Compound & System & Functional & Remark & Polarisation switching barrier [meV per formula unit] & end-point energy difference of the switching path (final minus initial) at fixed dopant arrangement [meV per formula unit] & ½ΔP on switching, c-axis component [μC/cm2] \\
\hline
Pca21-phase ZrO2 with germanium on 3.12% of its cation sites and charge-uncompensated vacancies on 1.56% of its O sites & unstressed, a single quasi-random Zr31GeO63 supercell, uniform P reversal in which polar and spacer layers trade places & DFT-PBEsol & not checked against measurements & 43.7 & 18.4 & 49.6 \\